First-principles data

- lead aluminate (PbAl₂O₄) (Ama2), gap: HSE06: the Bethe-Salpeter equation (on r²SCAN's bands, from HSE06's gap) first optically allowed excitonic transition energy (using the HSE06 bandgap) 4.53 eV
- Sr2CoH5 (P4/nmm), gap: HSE06: the Bethe-Salpeter equation (on r²SCAN's bands, from HSE06's gap) first optically allowed excitonic transition energy (using the HSE06 bandgap) 1.09 eV
- Li₄₇N₁₁Te₇ (Cm), gap: HSE06: the Bethe-Salpeter equation (on r²SCAN's bands, from HSE06's gap) first optically allowed excitonic transition energy (using the HSE06 bandgap) 3.01 eV